Simulation summary

[Fe(H2O)6]³⁺(aq) + C5H7O2⁻(aq) ⇌ [Fe(C5H7O2)(H2O)4]²⁺(aq) + 2 H2O, ligand, in any protonation state: acetylacetonate; PBE0-D3(BJ)/SMD//B3LYP-D4 with 12 explicit outer waters (remark: the same calculation in ωB97M-V/SMD missed its lab check; the method's mean absolute error on like measurements is 2.2 log units); log10 of the association constant at 25 °C: 15.2